First-principles data

| compound | space group | method | result |
|---|---|---|---|
| BaPtBi2 | Cmmm | r2SCAN+rVV10 | platinum electric field gradient (V_zz) 33.5 ×10²¹ V/m²; η_Q(Pt) 0.32 |
| CrIrNi6 | I4/mmm, #139 | r²SCAN | iridium electric field gradient (V_zz) -11.8 ×10²¹ V/m²; η_Q(Ir) 0.00 |
| Ca2HgO6Os | R3, #146 | r²SCAN | mercury electric field gradient (V_zz) 56.9 ×10²¹ V/m²; η_Q(Hg) 0.04; Hg quadrupolar coupling constant C_Q (absolute value) 533 MHz; highest-frequency Hg NQR line 266 MHz; osmium electric field gradient (V_zz) -21.7 ×10²¹ V/m²; η_Q(Os) 0.70 |
| AuIn4La5 | P4/mmm, #123 | r²SCAN | gold electric field gradient (V_zz) 5.29 ×10²¹ V/m²; η_Q(Au) 0.00; Au quadrupolar coupling constant C_Q (absolute value) 69.9 MHz; highest-frequency Au NQR line 35.0 MHz |
| Pt3Ta2Zn | P4/mmm, #123 | r²SCAN | tantalum electric field gradient (V_zz) 3.93 ×10²¹ V/m²; Ta quadrupolar coupling constant C_Q (absolute value) 301 MHz; highest-frequency Ta NQR line 64.5 MHz |
| YAuTe2 | Amm2 | r2SCAN+rVV10 | gold electric field gradient (V_zz) 2.19 ×10²¹ V/m²; η_Q(Au) 0.39; Au quadrupolar coupling constant C_Q (absolute value) 29.0 MHz; highest-frequency Au NQR line 14.9 MHz |
| BaPt2Sn2 | C2/m, #12 | r²SCAN | platinum electric field gradient (V_zz) -21.5 ×10²¹ V/m²; η_Q(Pt) 0.58 |
| Ba4SrAu2O8 | I4/mmm | r²SCAN | gold electric field gradient (V_zz) 18.3 ×10²¹ V/m²; η_Q(Au) 0.00; Au quadrupolar coupling constant C_Q (absolute value) 242 MHz; highest-frequency Au NQR line 121 MHz |
| Ir2LaZn4 | P42/mnm, #136 | r²SCAN | iridium electric field gradient (V_zz) -27.0 ×10²¹ V/m²; η_Q(Ir) 0.86 |
| K4Au2BiAs | Amm2 | r2SCAN+rVV10 | gold electric field gradient (V_zz) -46.6 ×10²¹ V/m²; η_Q(Au) 0.09; Au quadrupolar coupling constant C_Q (absolute value) 617 MHz; highest-frequency Au NQR line 309 MHz |
| Ti5Pt3 | P63/mcm | r²SCAN | platinum electric field gradient (V_zz) 9.09 ×10²¹ V/m²; η_Q(Pt) 0.14 |
| NiCu2Au | P4/mmm | r²SCAN | gold electric field gradient (V_zz) 1.17 ×10²¹ V/m²; η_Q(Au) 0.00; Au quadrupolar coupling constant C_Q (absolute value) 15.5 MHz; highest-frequency Au NQR line 7.76 MHz |
| AgAuZn14 | Amm2, #38 | r²SCAN | gold electric field gradient (V_zz) -3.55 ×10²¹ V/m²; η_Q(Au) 0.75; Au quadrupolar coupling constant C_Q (absolute value) 46.9 MHz; highest-frequency Au NQR line 25.5 MHz |
| La3Rh7Au2 | R-3m | r²SCAN | gold electric field gradient (V_zz) -30.2 ×10²¹ V/m²; η_Q(Au) 0.00; Au quadrupolar coupling constant C_Q (absolute value) 399 MHz; highest-frequency Au NQR line 199 MHz |
| PtAg4Au | P4/mmm | r²SCAN | platinum electric field gradient (V_zz) 2.97 ×10²¹ V/m²; η_Q(Pt) 0.00; gold electric field gradient (V_zz) 6.12 ×10²¹ V/m²; η_Q(Au) 0.00; Au quadrupolar coupling constant C_Q (absolute value) 81.0 MHz; highest-frequency Au NQR line 40.5 MHz |
| C4CoHgN4S4 | I-4, #82 | r²SCAN | mercury electric field gradient (V_zz) 8.88 ×10²¹ V/m²; η_Q(Hg) 0.00; Hg quadrupolar coupling constant C_Q (absolute value) 83.1 MHz; highest-frequency Hg NQR line 41.5 MHz |
| AuCaMg2 | Cmcm, #63 | r²SCAN | gold electric field gradient (V_zz) -11.7 ×10²¹ V/m²; η_Q(Au) 0.89; Au quadrupolar coupling constant C_Q (absolute value) 154 MHz; highest-frequency Au NQR line 86.7 MHz |
| AuBa2Ir | P21/m, #11 | r²SCAN | iridium electric field gradient (V_zz) 7.42 ×10²¹ V/m²; η_Q(Ir) 0.15; Ir quadrupolar coupling constant C_Q (absolute value) 146 MHz; highest-frequency Ir NQR line 73.4 MHz; gold electric field gradient (V_zz) 15.7 ×10²¹ V/m²; η_Q(Au) 0.34 |
| IrNi2Sc5 | I4/mcm, #140 | r²SCAN | iridium electric field gradient (V_zz) -15.4 ×10²¹ V/m²; η_Q(Ir) 0.00 |
| Br2H2HgSe | Cmc21, #36 | r2SCAN+rVV10 | mercury electric field gradient (V_zz) -13.1 ×10²¹ V/m²; η_Q(Hg) 0.81; Hg quadrupolar coupling constant C_Q (absolute value) 122 MHz; highest-frequency Hg NQR line 67.3 MHz |
| Au2CoLa6 | P21/c, #14 | r²SCAN | gold electric field gradient (V_zz) 11.6 ×10²¹ V/m²; η_Q(Au) 0.84 |
| AuFeZn | P4/nmm, #129 | r²SCAN | gold electric field gradient (V_zz) -2.71 ×10²¹ V/m²; η_Q(Au) 0.00; Au quadrupolar coupling constant C_Q (absolute value) 35.9 MHz; highest-frequency Au NQR line 17.9 MHz |
| Hg2Th | P63/mmc, #194 | r²SCAN | thorium electric field gradient (V_zz) -3.34 ×10²¹ V/m²; Th quadrupolar coupling constant C_Q (absolute value) 251 MHz; highest-frequency Th NQR line 75.3 MHz; mercury electric field gradient (V_zz) 10.7 ×10²¹ V/m²; η_Q(Hg) 0.00 |
| Ca2Pd3Pt | R-3m, #166 | r²SCAN | platinum electric field gradient (V_zz) -24.4 ×10²¹ V/m²; η_Q(Pt) 0.00 |
| Ga2MgPt | Cmcm, #63 | r²SCAN | platinum electric field gradient (V_zz) 5.55 ×10²¹ V/m²; η_Q(Pt) 0.67 |
| V8Cr2Ir | C2/m | r²SCAN | iridium electric field gradient (V_zz) 5.22 ×10²¹ V/m²; η_Q(Ir) 0.43 |
| IrLa8PtRh2 | P2/m, #10 | r²SCAN | iridium electric field gradient (V_zz) -27.4 ×10²¹ V/m²; η_Q(Ir) 0.35; Ir quadrupolar coupling constant C_Q (absolute value) 541 MHz; highest-frequency Ir NQR line 276 MHz |
| Sr2PdPtGa4 | Amm2 | r²SCAN | platinum electric field gradient (V_zz) 19.1 ×10²¹ V/m²; η_Q(Pt) 0.50 |
| Au6Ba8Sr | R-3, #148 | r2SCAN+rVV10 | gold electric field gradient (V_zz) -4.68 ×10²¹ V/m²; η_Q(Au) 0.16 |
| La2AuZn4Al3 | P-4m2 | r²SCAN | gold electric field gradient (V_zz) -4.37 ×10²¹ V/m²; η_Q(Au) 0.00 |
| NiPt2Ti3 | Cmmm, #65 | r²SCAN | platinum electric field gradient (V_zz) -5.83 ×10²¹ V/m²; η_Q(Pt) 0.06 |
| Al2AuY | Cmcm, #63 | r²SCAN | gold electric field gradient (V_zz) 10.9 ×10²¹ V/m²; η_Q(Au) 0.60; Au quadrupolar coupling constant C_Q (absolute value) 144 MHz; highest-frequency Au NQR line 76.3 MHz |